DFT results

crystal  symmetry  method  result
Na3Cu(NO3)(P2O7)·3H2O  P21/m  DFT (r2SCAN)  shortest H–O bond length 0.97 Å; shortest N–O bond length 1.25 Å; shortest P–O bond length 1.51 Å; shortest Cu–O bond length 1.94 Å; shortest Na–O bond length 2.28 Å
Ni4Al  Imma  DFT (r2SCAN)  distance between nearest nickel atoms 2.27 Å; shortest Ni–Al bond length 2.44 Å
WCrSi4  C2/m  DFT (r2SCAN)  distance between nearest silicon atoms 2.50 Å; shortest Cr–Si bond length 2.51 Å; shortest W–Si bond length 2.58 Å
Nb3B2  P4/mbm  DFT (r2SCAN)  distance between nearest boron atoms 1.85 Å; shortest Nb–B bond length 2.45 Å